Computed values

Compound, Case, Method, Remark, Result
Rh self-diffusion along the Σ7 (321)[-111] symmetric tilt grain boundary in fcc Rh, -, r2SCAN meta-GGA, this method missed its lab check, migration barrier of the Rh vacancy (along [-111]) 0.52 eV; migration barrier of the Rh vacancy (along [1-45]) 0.85 eV; migration barrier of the Rh self-interstitial (along [-111]) 0.86 eV; migration barrier of the Rh self-interstitial (along [1-45]) 1.20 eV
Rh self-diffusion along the coincidence interface of Rh(111) with Ta-terminated WC-type TaN(0001), "16:13 lattice match, 13.9° rotation, strains of 1.5% and 1.5% in TaN", r2SCAN meta-GGA, this method missed its lab check; an idealized interface, migration barrier of the Rh vacancy (along [-101]) 1.39 eV; migration barrier of the Rh vacancy (along [1-21]) 1.39 eV; migration barrier of the Rh self-interstitial (along [-101]) 0.89 eV; migration barrier of the Rh self-interstitial (along [1-21]) 0.89 eV
Rh self-diffusion along the coincidence interface of Rh(111) with bcc Ta(110), "matched at 6:5 surface cells, rotated by 19.5°, Ta strained by -0.4% and -2.4%", DFT (PBEsol), "the same calculation in r2SCAN missed its lab check; an idealized interface; metastable, as the host can rebuild around the defect", migration barrier of the Rh vacancy (along [-101]) 1.70 eV; migration barrier of the Rh vacancy (along [1-21]) 1.70 eV
Rh self-diffusion along the coincidence interface of Rh(111) with Ti-terminated TiN(111), "16:13 lattice match, 13.9° rotation, strains of -0.4% and -0.4% in TiN", DFT (PBEsol), the same calculation in r2SCAN missed its lab check; an idealized interface, migration barrier of the Rh vacancy (along [-101]) 1.98 eV; migration barrier of the Rh vacancy (along [1-21]) 1.98 eV; migration barrier of the Rh self-interstitial (along [-101]) 1.53 eV; migration barrier of the Rh self-interstitial (along [1-21]) 1.53 eV
Rh self-diffusion along the coherent interface of Rh(111) with Ru(0001), "matched at 1:1 surface cells, rotated by 0°, Ru strained by -0.6% and -0.6%", r2SCAN meta-GGA, this method missed its lab check; an idealized interface, migration barrier of the Rh vacancy (along [-101]) 1.85 eV; migration barrier of the Rh vacancy (along [1-21]) 1.85 eV; migration barrier of the Rh self-interstitial (along [-101]) 0.17 eV; migration barrier of the Rh self-interstitial (along [1-21]) 0.17 eV